DFT results

formula, system, method, remark, energy of the uncleaved crystal above the bulk monoclinic phase (space group P21/c) [meV per cation]
a free-standing (101) film of 8 cation layers cut from polar orthorhombic (Pca21) HfO2, "polar axis c, with 1 × (O replaced by 2 Cl) on each face per 36 Å² cell", PBEsol on r²SCAN+rVV10 geometries, not checked against measurements, 60.0